Calculated properties

Q: What does r2SCAN+U with independent particles and r2SCAN+U's gap give for murdochite-type Ni6MnO8 (space group Fm-3m)?
A: The electronic permittivity by independent particles is 5.53, the absorption coefficient at 589 nm is 0.00 per μm and the limiting solar efficiency of a film 50 nm thick is 3.0 %.

Q: What does r2SCAN+U with independent particles and r2SCAN+U's gap give for TiV$_{2}$O$_{4}$ (space group Fd-3m)?
A: The electronic permittivity by independent particles is 7.11, the absorption coefficient at 589 nm is 20.22 per μm and the limiting solar efficiency of a film 50 nm thick is 21.9 %.

Q: What does r2SCAN+U with independent particles and r2SCAN+U's gap give for Sr2Cu(PO4)2 (space group C2/m)?
A: The electronic permittivity by independent particles is 2.94, the absorption coefficient at 589 nm is 0.00 per μm and the limiting solar efficiency of a film 30 nm thick is 2.29 %.

Q: What does r2SCAN+U with independent particles and r2SCAN+U's gap give for AlVO$_{3}$ (space group R-3)?
A: The electronic permittivity by independent particles is 4.69, the absorption coefficient at 589 nm is 6.10 per μm and the limiting solar efficiency of a film 30 nm thick is 5.3 %.

Task: estimate the r2SCAN+U with independent particles and r2SCAN+U's gap result for double perovskite strontium copper tellurate.
Answer: electronic permittivity by independent particles 4.37 and absorption coefficient at 589 nm 0.00 per μm

Task: estimate the r2SCAN+U with independent particles and r2SCAN+U's gap result for Cu$_{5}$V$_{2}$O$_{10}$ (space group P2$_{1}$/c).
Answer: electronic permittivity by independent particles 5.67, absorption coefficient at 589 nm 3.89 per μm and limiting solar efficiency of a film 50 nm thick 9.7 %